Calculated properties

aqueous-phase hydrolysis of the Si-Ge linkage by water in the SiH$_{2}$(GeH$_{3}$)-GeH$_{3}$ cluster representing SiGe, no extra explicit H2O, [etchant] = 1 M, direct route, no adduct by PBE0-D3(BJ)/SMD//B3LYP-D4 (remark: this method missed its lab check; the change with temperature is unreliable; ωB97M-V's barriers for Ge and SiGe are far above those from measured etch rates) -> log10 of the Eyring rate constant per bond (s⁻¹) in pure water at 80 °C -12.1, log10 of the Eyring rate constant per bond (s⁻¹) in pure water at 160 °C -8.2
aqueous-phase scission of the germanium–oxygen bond in Ge(OH)-OGeOH (a molecular model for GeO) by HCl, associative mechanism, 3 additional explicit waters, preformed etchant complex at 1 mol/L by LC-ωPBE-D3(BJ)/SMD//B3LYP-D4 (remark: this method missed its lab check; the change with temperature is unreliable) -> log10(k$_{Eyring}$/s⁻¹) per bond at 80 °C with 1 mol/L pre-associated etchant 8.9
reaction in which water breaks the Si-F bond of aqueous Si(OH)$_{3}$-F, neat H₂O, associative path, 4 added explicit H₂O by r2SCAN-D4/SMD//B3LYP-D4 (remark: this method missed its lab check; the change with temperature is unreliable) -> log10 of the Eyring rate constant per bond (s⁻¹) in pure water at 80 °C 2.1, log10 of the Eyring rate constant per bond (s⁻¹) in pure water at 160 °C 2.1
aqueous cleavage of the Si-N bond of Si(OPO(OH)2)(OH)2-NHSiH3 (a cluster model of nitride in phosphoric acid) by water (helped by NH3), associative attack at 1 molar etchant, with 3 more water molecules included explicitly by ωB97M-V/C-PCM//B3LYP-D4 (remark: this method missed its lab check; the change with temperature is unreliable; ωB97M-V's Si-N barriers are far below those from measured etch rates) -> log10 of the pseudo-first-order Eyring rate constant per bond in s⁻¹ at 80 °C and 1 mol/L etchant 3.5
the aqueous cleavage of the Si-O bond of Si(OH)2F-OSiH3 (a cluster model of SiO2) by H3PO4, 4 further explicit waters, etchant at 1 mol/L, associative path by PBE0-D3(BJ)/SMD//B3LYP-D4 (remark: this method missed its lab check; the change with temperature is unreliable) -> log10 of the pseudo-first-order Eyring rate constant per bond in s⁻¹ at 80 °C and 1 mol/L etchant 2.3, log10 of the pseudo-first-order Eyring rate constant per bond in s⁻¹ at 160 °C and 1 mol/L etchant 2.3
hydrolytic cleavage of the silicon–oxygen bond of the SiO$_{2}$ model compound Si(OH)$_{3}$-OSiH$_{3}$ facilitated by aqueous H$_{3}$PO$_{4}$, associative attack at 1 molar etchant, with 3 more water molecules included explicitly by ωB97M-V/C-PCM//B3LYP-D4 (remark: this method missed its lab check; the change with temperature is unreliable) -> log10 of the pseudo-first-order Eyring rate constant per bond in s⁻¹ at 80 °C and 1 mol/L etchant -1.6, log10 of the pseudo-first-order Eyring rate constant per bond in s⁻¹ at 160 °C and 1 mol/L etchant -1.1
aqueous-phase scission of the indium–phosphorus bond in InCl$_{2}$(H$_{2}$O)-PH$_{2}$ (a molecular model for InP) by HF, 3 additional explicit waters, etchant concentration 1 mol/L, via initial coordination of the entering group to the metal by PBE0-D3(BJ)/SMD//B3LYP-D4 (remark: this method missed its lab check; the change with temperature is unreliable; the metal has fewer neighbors than in many solids, so may react far more easily than its film; the metal may hold too few waters; ωB97M-V's barriers on metals are below measured ones) -> log10 of the pseudo-first-order Eyring rate constant per bond in s⁻¹ at 80 °C and 1 mol/L etchant 2.0
the aqueous oxidation of the Si-H bond of SiH(SiH3)2-H (a cluster model of silicon) by H2O2, 6 further explicit waters, etchant at 1 mol/L, multistep oxidation by r2SCAN-D4/SMD//B3LYP-D4 (remark: this method missed its lab check; the change with temperature is unreliable) -> log10 of the pseudo-first-order Eyring rate constant per bond in s⁻¹ at 80 °C and 1 mol/L etchant -3.4
breaking of the Si-N bond of the SiN_x model cluster Si(NHSiH$_{3}$)$_{2}$(NH$_{2}$)-NH$_{2}$ by the HF/H$_{3}$O⁺ pair in water, associative mechanism, 3 additional explicit waters, preformed etchant complex at 1 mol/L by ωB97M-V/C-PCM//B3LYP-D4 (remark: this method missed its lab check; the change with temperature is unreliable; rough, as its top isn't a saddle; ωB97M-V's Si-N barriers are far below those from measured etch rates) -> log10(k$_{Eyring}$/s⁻¹) per bond at 80 °C with 1 mol/L pre-associated etchant 9.0
the aqueous cleavage of the Ge-Si bond of Ge(SiH3)(OH)2-SiH3 (a cluster model of SiGe) by OH⁻, no further explicit waters, etchant at 1 mol/L, associative path by r2SCAN-D4/SMD//B3LYP-D4 (remark: this method missed its lab check; the change with temperature is unreliable; with so few waters the barrier may be far off; ωB97M-V's barriers for Ge and SiGe are far above those from measured etch rates) -> log10 of the pseudo-first-order Eyring rate constant per bond in s⁻¹ at 80 °C and 1 mol/L etchant 5.7
aqueous cleavage of the Ge-Ge bond of GeH3-GeH3 (a cluster model of germanium) by NH2O⁻, direct reaction in 1 M etchant without forming an adduct, 3 extra explicit solvent waters by LC-ωPBE-D3(BJ)/SMD//B3LYP-D4 (remark: this method missed its lab check; the change with temperature is unreliable; ωB97M-V's barriers for Ge and SiGe are far above those from measured etch rates) -> log10 of the pseudo-first-order Eyring rate constant per bond in s⁻¹ at 80 °C and 1 mol/L etchant -7.1
aqueous-phase silicon–nitrogen bond hydrolysis assisted by HF in silicon nitride modeled as the Si(NHSiH$_{3}$)$_{3}$-NH$_{2}$ cluster, associative attack at 1 molar etchant, with 3 more water molecules included explicitly by PBE0-D3(BJ)/SMD//B3LYP-D4 (remark: this method missed its lab check; the change with temperature is unreliable; another of the molecules may react from a side branch more easily; ωB97M-V's Si-N barriers are far below those from measured etch rates) -> log10 of the pseudo-first-order Eyring rate constant per bond in s⁻¹ at 80 °C and 1 mol/L etchant 4.7
aqueous cleavage of the Ti-N bond of Ti(OH)3-NHTi(OH)3 (a cluster model of the oxidised surface of a nitride of Ti) by NH2OH (by its O), 3 additional explicit waters, etchant concentration 1 mol/L, via initial coordination of the entering group to the metal by r2SCAN-D4/SMD//B3LYP-D4 (remark: this method missed its lab check; the change with temperature is unreliable; rough, as its top isn't a saddle; the metal has fewer neighbors than in many solids, so may react far more easily than its film; the metal may hold too few waters; ωB97M-V's barriers on metals are below measured ones; forms with a further bridge, which can be much lower, were left out) -> log10 of the pseudo-first-order Eyring rate constant per bond in s⁻¹ at 80 °C and 1 mol/L etchant 10.6
the aqueous cleavage of the Ge-N bond of GeF3-NH2 (a cluster model of the oxidised surface of a nitride of Ge) by F⁻, 3 further explicit waters, etchant at 1 mol/L, associative path by ωB97M-V/C-PCM//B3LYP-D4 (remark: this method missed its lab check; the change with temperature is unreliable) -> log10 of the pseudo-first-order Eyring rate constant per bond in s⁻¹ at 80 °C and 1 mol/L etchant 3.1
aqueous cleavage of the Si-H bond of Si-H on the dimer of a nine-atom cage cut from Si(100) and capped with H (a cluster model of silicon) by F⁻, associative attack at 1 molar etchant, with 3 more water molecules included explicitly by ωB97M-V/C-PCM//B3LYP-D4 (remark: this method missed its lab check) -> log10 of the pseudo-first-order Eyring rate constant per bond in s⁻¹ at 25 °C and 1 mol/L etchant -11.2
aqueous cleavage of the Si-O bond of Si(OH)3-OGe(OH)3 (a cluster model of SiGe's oxide) by HO2⁻ (keeping its O-O bond), associative attack at 1 molar etchant, with 3 more water molecules included explicitly by ωB97M-V/C-PCM//B3LYP-D4 (remark: this method missed its lab check; the change with temperature is unreliable) -> log10 of the pseudo-first-order Eyring rate constant per bond in s⁻¹ at 80 °C and 1 mol/L etchant 4.8